Calculated properties

Calculations on an orthorhombic Rh₂Si(102) slab [Pnma, no. 62] (outer planes as cut: Rh/Rh/Rh/Rh at depths of 0.0/0.4/0.6/0.7 Å, axes: 5.5 × 3.9 × 7.4 Å) with rev-vdW-DF2 (remark: not checked against measurements) yield a work function of 4.90 eV.
Calculations on the (9 9 1̄) face of cubic copper [Fm3̄m, no. 225] (vicinal to (110), no surface reconstruction) with r2SCAN+rVV10 on rescaled PBEsol geometries (remark: not checked against measurements) yield a work function of 4.50 eV.